DFT results

With r2SCAN+rVV10, we obtain for the reaction Hf* + F* + HI(g) → HfI* + HF(g) at the added Hf atom (originally bonded to 6 F) on HfF₄(100) with one added HfF₄ unit (1.52 nm² cell) (remark: not checked against measurements) a reaction energy of ligand uptake of 0.39 eV. With HISS, we obtain for oxygen vacancy near the a-ZrO₂/a-Al₂O₃ interface (5.6 Å into the amorphous ZrO2 from interface 2, at a site bonded to 3 Zr, Fermi level at the VBM of amorphous ZrO2, against O2 molecules) (remark: one site in one model; a nearby site is lower; a lower state of another sort isn't counted; the defect moves or rebonds away from this site; includes a wider rearrangement of the stack; not converged with the cell's size; a lower structure may be missing; not checked against measurements) a ΔEf, charge state +2 of -1.47 eV. Calculations on wz-ZnO with Ga and compensating vacancies on 4.17% and 2.08% of the cation lattice sites, respectively (stress-free, one quasi-random Zn45Ga2O48 cell) with DFT-PBEsol (remark: not checked against measurements) yield an ε11^S (static, ⊥ c) of 9.97 and a low-frequency dielectric constant for E ∥ c, clamped cell of 11.45. With r2SCAN+rVV10, we obtain for the reaction Ge2H6(g) + H* → GeH3* + GeH4(g) (exchange with a surface group; the molecule's Ge atom gives one of its own H atoms to the leaving group, and takes the surface's) at a surface Si atom on strained Si₀.₇₅Ge₀.₂₅(001)-(2×1):H, lattice-matched in plane to Si (strain −1.0%) (2.36 nm² cell) (remark: one random arrangement of the alloy) a Ge-Si internuclear distance across the new bond in the optimized product structure of 2.37 Å and a Ge-H internuclear distance across the new bond in the optimized product structure of 1.53 Å. With r2SCAN + Landauer transport, we obtain for the Σ17 (530)[001] symmetric tilt grain boundary in bcc Nb (remark: this method missed its lab check) an area-normalized resistance of 0.552 fΩ m², a mean electron reflection probability of 51.1 % and an areal Landauer conductance of 0.9253 ×10¹⁵ S/m². Calculations on interstitial H near the interface of amorphous SiO2 on amorphous InGaZnO4 (model 2) (1.5 Å into the amorphous SiO2 from interface 1, bonded to 1 O at charge +1, bonded to 1 O at charge -1) with TASK (remark: one site in one model; shallow levels aren't counted; its depth differs with its charge) yield a charge state stable throughout the band gap of amorphous InGaZnO₄ of 1 e. Calculations on near-interface O vacancy in Si₄O₅N₂/Si(001) (0.3 Å into the amorphous Si4O5N2 from interface 1, at a site bonded to 2 Si) with DFT-HSE06 (remark: one site in one model) yield an integrated spin density in charge state 0 of 0.00 μB and a nearest Si–Si spacing across the vacancy for q = 0 of 2.52 Å. Calculations on surface decomposition of AlBrCl₃* to AlBrCl₂* + Cl* on the Al termination of Al₃Ta(110) with harmonic transition-state theory on r2SCAN+rVV10//rev-vdW-DF2 (remark: the same calculation in rev-vdW-DF2 missed its lab check on barriers) yield a base-10 logarithm of the forward reaction rate constant in s⁻¹ at 200 °C of 12.0, a base-10 logarithm of the forward reaction rate constant in s⁻¹ at 300 °C of 12.0, a base-10 logarithm of the forward reaction rate constant in s⁻¹ at 400 °C of 12.1 and a base-10 logarithm of the per-site reverse rate constant in s⁻¹ at 300 °C and unit coverages of 9.9.